Calculated properties

TM predicts that a Si substitutional on Pb (Si(Pb)) in plumbic oxide in Pnma (site fraction 1/8) (remark: doubtful: it includes the strain energy of another functional's geometry) has a substitution energy of -3.92 eV.
HSE06 gives a Mo substitutional on Ti (Mo(Ti)) in Ti2Pt9In in P4/mmm (site fraction 1/4) (remark: doubtful: it includes the strain energy of another functional's geometry) a substitution energy of 3.25 eV.
PBEsol gives a neutral N interstitial in MnRhAsO in P4/nmm (32-atom cell, from the pure elements) a defect formation energy of 1.67 eV.
BEEF-vdW predicts that a neutral vacancy on the Al sublattice (V(Al)) in PdAl4Si in I41/amd (supercell size: 48 atoms, reference: pure elements) (remark: doubtful: it includes the strain energy of another functional's geometry) has a defect formation energy of 0.94 eV.
MACE-MPA-0 (machine-learned potential) predicts that La4Cu4S7O in R3m (remark: doubtful: the cell and its end members may not have kept one structure) has an energy of mixing from LaCuO2 and LaCuS2 in the R-3m structure of 55.17 meV/atom.
PBEsol predicts that a Sn substitutional on Al (Sn(Al)) in Rh6Al2B in Fm-3m (site fraction 1/8) (remark: doubtful) has a substitution energy of 0.44 eV.
HSE06 gives Zr substituting for V in CsVN2 in Fd-3m (1 in 8) (remark: doubtful: the moment doesn't fit the electron count, so bands are partly filled on this k-mesh) a calculated widest gap near the Fermi level of 1.223 eV, a calculated gap between filled and empty levels of 0.000 eV, a net spin moment of the cell of 0.750 μB and a largest spin moment on one atom of 0.097 μB.
HSE06 predicts that TiRh3 in Pm-3m has a density of states within about 0.4 eV of the Fermi level of 0.538 states/eV per atom.
PBEsol gives a neutral vacancy on the Ca sublattice (V(Ca)) (site 3 of 3) in Ca5In in P4/mmm (simulation box of 24 atoms) a density of states within about 0.4 eV of the Fermi level of 1.024 states/eV per atom.
LDA predicts that TiAg4 in Immm has a density of states within about 0.4 eV of the Fermi level of 0.530 states/eV per atom.
r2SCAN+SOC gives the neutral Al self-interstitial (Al(i)) in Sr3NiAl3Ge2 in P31m (supercell size: 27 atoms, reference: pure elements) a defect formation energy of 0.18 eV.
PBEsol gives a (001)-cut slab of ScPdGa (approximately 8 Å thick, with Si on the outermost Ga sites) a density of states within about 0.2 eV of the Fermi level of 0.574 states/eV per atom.
HSE06 gives AuRhGeSeS3 in C2/m an energy of formation of -0.41 eV per atom.
r2SCAN+rVV10 predicts that the (100) surface of BeZnSe2 in Pmn21 (9.5 Å film) has a calculated smallest direct gap of 2.861 eV.
WC predicts that HgZn2SSe2 in I-4m2 has a calculated widest gap near the Fermi level of 0.516 eV and a calculated gap between filled and empty levels of 0.516 eV.
r2SCAN+rVV10 gives a (100) slab of uranic oxide in P212121 (13.0 Å thin film) an ionization potential of 7.14 eV.